First-principles data

Calculations on the aqueous half-reaction [MoO2(OH)(H2O)3]⁺ + e⁻ ⇌ [MoO(OH)3(H2O)] + H2O with PBE0-D3(BJ)/SMD//B3LYP-D4 with 12 explicit outer waters (remark: the method's mean absolute error on like measurements is 0.19 V) yield a standard reduction potential on the SHE scale of 0.19 V.